r2SCAN+rVV10 run on monoclinic YPaSe4 (No. 12), evaluated at temperature T = 600 K finished: phonon frequency below which 50% of the heat is carried = 35 cm⁻¹, phonon frequency below which 90% of the heat is carried = 94 cm⁻¹